First-principles data

DFT-r2SCAN predicts that RbGd2CuS4 in Cmcm has an antiferromagnetic ordering temperature of 9.1 K, a mean-field critical temperature of 14 K, a Weiss temperature θW of -18 K, a spin-wave bandwidth of 1.1 meV, a largest spin-wave velocity of 0.57 km/s and a lowest magnon propagation speed of 0.33 km/s.